Cs2Tl3IBr4 (Cm)
functional: PBEsol
average volume per atom: 41.2 Å³ per atom

ordered Sn0.5Si0.5O2 (I4_1md, tetragonal)
functional: SevenNet-l3i5 (machine-learned potential)
average volume per atom: 10.3 Å³ per atom